crystal & symmetry & system & functional & result \\
\hline
CdBe4Se5 & I-4m2 & (100) surface, 7.4 Å film & GGA-PBEsol & mean NN distance 2.222 angstrom; separation of the film's two opposite outermost atomic planes 6.405 angstrom; shortest interatomic distance 2.159 angstrom \\
NbRu$_{2}$Ti & No. 225 & (110) slab, film thickness 8.7 Å & r²SCAN & mean NN distance 2.609 angstrom; separation of the film's two opposite outermost atomic planes 6.776 angstrom; shortest interatomic distance 2.504 angstrom \\
antimony telluride & No. 166 & freestanding sheet, 3-layer-thick film & PBE+D3(BJ) & mean NN distance 3.032 angstrom; thickness t measured between outermost atomic centres 27.23 angstrom; mean layer spacing 9.937 angstrom \\
antipolar orthorhombic hafnium oxide & - & (001) slab, film thickness 5.0 Å & GGA-PBEsol & mean NN distance 1.993 angstrom; separation of the film's two opposite outermost atomic planes 4.186 angstrom; shortest interatomic distance 1.933 angstrom \\